Simulation summary

HSE06 on r2SCAN geometries predicts that a Zn atom (bonded to 4 O at 1.95 to 2.00 Å) (the lower in coupling of 2 such) in amorphous In-Zn oxide (In:Zn = 1:3) (defect-free, quenched sample 7) (remark: such values missed their lab check; a learned potential made the glass) has a quadrupole coupling C_Q of ⁶⁷Zn of -7.0 MHz.